With transition-state theory on PBEsol, we obtain for a single Cu adatom at a close-packed step, with Mn in every second site of its edge, of Cu(100) (remark: the same calculation in r2SCAN+rVV10 missed its lab check on barriers; the added element's arrangement is assumed) a rate per path of hopping along the step's foot (25 °C) of 420000 s⁻¹, a rate per path of hopping along the step's foot (100 °C) of 1e+07 s⁻¹, a rate per path of hopping along the step's foot (250 °C) of 4.1e+08 s⁻¹ and a rate per path of hopping along the step's foot (400 °C) of 3.1e+09 s⁻¹.